Computed values

When CaTiO3 in the perovskite structure with 1 Bi and 1 Sc substituting for Ca and Ti, respectively, per 8 f.u. (one special quasirandom structure, stress-free, space group P1, pseudo-cubic axes ordered a ≤ b ≤ c) is calculated with PBEsol (remark: not checked against measurements; the perovskite cell's tilts and polarity may come from its cation order; functionals disagree on how polar it is; the cell is polar, so this may be a frozen ferroelectric's response; includes local shifts around the defects), the ionic polarization P_ion (nominal charges) is 12.9 μC cm⁻².
We ran r2SCAN+rVV10 on BaTiO3 in the perovskite structure with 1 Na and 1 Nb substituting for Ba and Ti, respectively, per 8 f.u. (one special quasirandom structure relaxed to zero stress, space group R3m, pseudocubic a ≤ b ≤ c) (remark: not checked against measurements; the cell is polar, so this may be a frozen ferroelectric's response; includes local shifts around the defects) and found that its ionic polarization P_ion (nominal charges) is 21.5 μC cm⁻².
When a (001) superlattice of perovskite SrTiO3 and SrHfO3 (2 and 2 cation planes in turn, stress-free, space group Pmc21, pseudocubic axes a ≤ b) is calculated with LDA (remark: not checked against measurements; the cell is polar, so this may be a frozen ferroelectric's response; omits the quantum motion that keeps real SrTiO3 non-polar), the ionic polarization P_ion (nominal charges) is 11.7 μC cm⁻².
When Ba-alloyed RP Sr4Ti3O10 (2 Sr → Ba per 2 f.u.) (lowest-energy ordering found, stress-free, space group I4mm, RP reference cell with a ≤ b) is calculated with LDA (remark: not checked against measurements; functionals disagree on whether it's polar; the cell is polar, so this may be a frozen ferroelectric's response; includes local shifts around the defects), the ionic polarization P_ion (nominal charges) is 1.0 μC cm⁻².